Computed values

tetragonal Y$_8$GeSb$_5$ (space group #82) was studied in r²SCAN+rVV10, where its avg. Bader charge (Y) equals 1.51 e, its avg. Bader charge (Ge) equals -2.24 e and its avg. Bader charge (Sb) equals -1.96 e.
Within DFT (r2SCAN), tetragonal Pd$_2$CuAgAu$_4$ (space group #123) is found to have an avg. Bader charge (Pd) of 0.01 e, an avg. Bader charge (Cu) of 0.42 e, an avg. Bader charge (Ag) of 0.26 e and an avg. Bader charge (Au) of -0.17 e.
Within DFT (r2SCAN), LiTlHfF6 (space group P-31c) is found to have an avg. Bader charge (Li) of 0.92 e, an avg. Bader charge (Tl) of 0.93 e, an avg. Bader charge (Hf) of 2.89 e and an avg. Bader charge (F) of -0.79 e.
Within DFT (r2SCAN), CoRuIr6 (space group P4/mmm) is found to have an avg. Bader charge (Co) of 0.61 e, an avg. Bader charge (Ru) of 0.41 e and an avg. Bader charge (Ir) of -0.17 e.
tetragonal CrSnSbO$_6$ (space group #102) was studied in r²SCAN+U, where its avg. Bader charge (Cr) equals 1.94 e, its avg. Bader charge (Sn) equals 2.63 e, its avg. Bader charge (Sb) equals 3.10 e and its avg. Bader charge (O) equals -1.28 e.
orthorhombic La$_4$AsP$_2$O (space group #63) was studied in r²SCAN+rVV10, where its avg. Bader charge (La) equals 1.70 e, its avg. Bader charge (As) equals -1.80 e, its avg. Bader charge (P) equals -1.81 e and its avg. Bader charge (O) equals -1.37 e.
tetragonal ScTi$_2$Ru$_3$ (space group #123) was studied in DFT (r2SCAN), where its avg. Bader charge (Sc) equals 1.48 e, its avg. Bader charge (Ti) equals 1.44 e and its avg. Bader charge (Ru) equals -1.46 e.
hexagonal ordered Ti$_2$Sn$_{0.5}$Si$_{0.5}$C (space group #187) was studied in DFT (r2SCAN), where its avg. Bader charge (Ti) equals 1.52 e, its avg. Bader charge (Sn) equals -0.87 e, its avg. Bader charge (Si) equals -1.09 e and its avg. Bader charge (C) equals -2.05 e.
tetragonal Cs$_2$UIBr$_5$ (space group #107) was studied in r²SCAN+U, where its avg. Bader charge (Cs) equals 0.88 e, its avg. Bader charge (U) equals 2.20 e, its avg. Bader charge (I) equals -0.62 e and its avg. Bader charge (Br) equals -0.67 e.
hexagonal Y$_3$Mg$_3$PtAu$_2$ (space group #189) was studied in DFT (r2SCAN), where its avg. Bader charge (Y) equals 1.67 e, its avg. Bader charge (Mg) equals 1.41 e, its avg. Bader charge (Pt) equals -3.72 e and its avg. Bader charge (Au) equals -2.76 e.
Within DFT (r2SCAN), hexagonal TlMo$_3$Se$_3$ (space group #176) is found to have an avg. Bader charge (Tl) of 0.63 e, an avg. Bader charge (Mo) of 0.65 e and an avg. Bader charge (Se) of -0.86 e.
monoclinic Sc$_4$AsP$_2$Se (space group #10) was studied in DFT (r2SCAN), where its avg. Bader charge (Sc) equals 1.69 e, its avg. Bader charge (As) equals -1.70 e, its avg. Bader charge (P) equals -1.83 e and its avg. Bader charge (Se) equals -1.40 e.
C13H16ClN3O2S (space group P-1) was studied in r²SCAN+rVV10, where its avg. Bader charge (C) equals 0.27 e, its avg. Bader charge (H) equals 0.21 e, its avg. Bader charge (O) equals -1.24 e, its avg. Bader charge (N) equals -1.32 e, its avg. Bader charge (S) equals -0.14 e and its avg. Bader charge (Cl) equals -0.27 e.
Within DFT (r2SCAN), monoclinic Rb$_3$DyHo$_2$O$_6$ (space group #12) is found to have an avg. Bader charge (Rb) of 0.81 e, an avg. Bader charge (Dy) of 2.12 e, an avg. Bader charge (Ho) of 2.12 e and an avg. Bader charge (O) of -1.46 e.
Within DFT (r2SCAN), orthorhombic Y$_2$Rh$_3$Ir$_2$B$_4$ (space group #69) is found to have an avg. Bader charge (Y) of 1.80 e, an avg. Bader charge (Rh) of -0.65 e, an avg. Bader charge (Ir) of -0.65 e and an avg. Bader charge (B) of -0.09 e.
Within DFT (r2SCAN), hexagonal Hf$_3$NiIr$_2$Al$_3$ (space group #189) is found to have an avg. Bader charge (Hf) of 1.66 e, an avg. Bader charge (Ni) of -3.01 e, an avg. Bader charge (Ir) of -3.01 e and an avg. Bader charge (Al) of 1.35 e.
Within DFT (r2SCAN), orthorhombic HfMo$_3$ (space group #71) is found to have an avg. Bader charge (Hf) of 1.16 e and an avg. Bader charge (Mo) of -0.39 e.
monoclinic BaTa$_2$N$_4$ (space group #9) was studied in DFT (r2SCAN), where its avg. Bader charge (Ba) equals 1.57 e, its avg. Bader charge (Ta) equals 2.47 e and its avg. Bader charge (N) equals -1.63 e.
1T-vanadium diselenide was studied in r²SCAN+rVV10, where its avg. Bader charge (V) equals 1.40 e and its avg. Bader charge (Se) equals -0.70 e.
Within r²SCAN+rVV10, BaAg2SiTe2S2 (space group C2) is found to have an avg. Bader charge (Ag) of 0.26 e, an avg. Bader charge (Ba) of 1.48 e, an avg. Bader charge (Si) of 1.91 e, an avg. Bader charge (Te) of -0.71 e and an avg. Bader charge (S) of -1.24 e.
Within r²SCAN+rVV10, AgBiSeS (space group P63mc) is found to have an avg. Bader charge (Ag) of 0.37 e, an avg. Bader charge (Bi) of 1.27 e, an avg. Bader charge (Se) of -0.78 e and an avg. Bader charge (S) of -0.87 e.
monoclinic K$_2$YUS$_4$ (space group #10) was studied in r²SCAN+rVV10, where its avg. Bader charge (K) equals 0.80 e, its avg. Bader charge (Y) equals 2.01 e, its avg. Bader charge (U) equals 1.93 e and its avg. Bader charge (S) equals -1.39 e.
tetragonal Ag$_3$CuCl$_4$ (space group #121) was studied in r²SCAN+rVV10, where its avg. Bader charge (Ag) equals 0.60 e, its avg. Bader charge (Cu) equals 0.66 e and its avg. Bader charge (Cl) equals -0.61 e.
Within r²SCAN+U, monoclinic Y$_2$NiPdO$_6$ (space group #12) is found to have an avg. Bader charge (Y) of 2.24 e, an avg. Bader charge (Ni) of 1.35 e, an avg. Bader charge (Pd) of 1.44 e and an avg. Bader charge (O) of -1.21 e.
Within DFT (r2SCAN), monoclinic Ag$_3$Ga$_8$Al$_2$ (space group #12) is found to have an avg. Bader charge (Ag) of -0.21 e, an avg. Bader charge (Ga) of -0.19 e and an avg. Bader charge (Al) of 1.08 e.
filled skutterudite LaOs$_4$P$_{12}$ (space group #204) was studied in DFT (r2SCAN), where its avg. Bader charge (La) equals 1.72 e, its avg. Bader charge (Os) equals 0.03 e and its avg. Bader charge (P) equals -0.15 e.
KNa2GdBr6 (potassium sodium gadolinium bromide) (space group No. 146) was studied in r²SCAN+rVV10, where its avg. Bader charge (K) equals 0.85 e, its avg. Bader charge (Na) equals 0.88 e, its avg. Bader charge (Gd) equals 2.01 e and its avg. Bader charge (Br) equals -0.77 e.
monoclinic SrBOF$_3$ (space group #14) was studied in DFT (r2SCAN), where its avg. Bader charge (Sr) equals 1.75 e, its avg. Bader charge (B) equals 2.48 e, its avg. Bader charge (O) equals -1.64 e and its avg. Bader charge (F) equals -0.86 e.
cubic Ta$_2$WFe (space group #225) was studied in DFT (r2SCAN), where its avg. Bader charge (Ta) equals 0.78 e, its avg. Bader charge (W) equals -1.05 e and its avg. Bader charge (Fe) equals -0.51 e.
Within DFT (r2SCAN), monoclinic Am$_2$BN$_2$I (space group #11) is found to have an avg. Bader charge (Am) of 1.48 e, an avg. Bader charge (B) of 2.10 e, an avg. Bader charge (N) of -2.13 e and an avg. Bader charge (I) of -0.81 e.
orthorhombic ZrPd$_4$Sb (space group #65) was studied in DFT (r2SCAN), where its avg. Bader charge (Zr) equals 1.74 e, its avg. Bader charge (Pd) equals -0.52 e and its avg. Bader charge (Sb) equals 0.35 e.
K2LiRuF6 (space group I4/mmm) was studied in DFT (r2SCAN), where its avg. Bader charge (K) equals 0.90 e, its avg. Bader charge (Li) equals 0.93 e, its avg. Bader charge (Ru) equals 1.77 e and its avg. Bader charge (F) equals -0.75 e.